First-principles data

Ba2LaNbO6 (C2/m), (11-1) surface, ending in O over 2 Ba, from the bulk band edges by r²SCAN → electron affinity χ 0.43 eV
CuSeO4·5H2O (P-1), (01-1) surface, ending in O (out of O2H) over H, OH, OH (out of O2H) and OH by r²SCAN+rVV10 → surface energy per unit area 0.31 J m⁻²
magnesium orthogermanate (#62), (1 0 0) facet, top layer Mg, then 2 O by r²SCAN → displacement of surface magnesium atoms away from the middle of the slab -0.39 Å
InAlN2 (I-42d), O on N's site, in equilibrium with the phases into which the crystal would decompose by r²SCAN with HSE06 band edges → energy of formation for net charge +1 with the electron chemical potential at the VBM -1.60 eV, energy of formation for net charge 0 with the electron chemical potential at the VBM 0.91 eV